Computed values

Al$_2$Ga$_3$InP$_6$ (Cm) | DFT (PBE) (remark: doubtful: it includes the strain energy of another functional's geometry) | ΔE$_{mix}$ vs. Cm InGaP$_2$ and Cm AlGaP$_2$ 3.878 meV atom⁻¹